r²SCAN predicts that an As vacancy near the Al2O3/cation-terminated In0.5Ga0.5As(001) interface (7.9 Å into the In0.5Ga0.5As from interface 2, the lower cation-terminated (001) face of In0.5Ga0.5As against Al2O3, at a site bonded to 2 Ga + 2 In) (remark: one site in one model; one charge is only metastable; the defect moves or rebonds away from this site; not converged with the cell's size; the same calculation in HSE06 missed its lab check) has a transition level above valence band of In0.5Ga0.5As (-1/-3) of 0.79 eV.

r²SCAN predicts that an O atom (neighbours In at 2.07 Å (which has 6 O), In at 2.07 Å (4 O), In at 2.17 Å (6 O); 3.09 Å from the defect) at an O vacancy (charge +1; the missing O was bonded to 1 In, 1 Ga and 2 Zn; nearest metals Ga at 1.9 Å, In at 2.2 Å, Zn at 2.4 Å, Zn at 2.6 Å and Ga at 3.4 Å) in amorphous InGaZnO4 generated with a cooling rate of 270 K/ps (remark: not checked against measurements; a learned potential made the glass; this form is never the stable one in HSE06) has an isotropic ¹⁷O hyperfine coupling of -36.0 MHz, a principal ¹⁷O hyperfine value (smallest in size) of -26.8 MHz, a principal ¹⁷O hyperfine value (middle in size) of -27.5 MHz and a principal ¹⁷O hyperfine value (largest in size) of -53.8 MHz.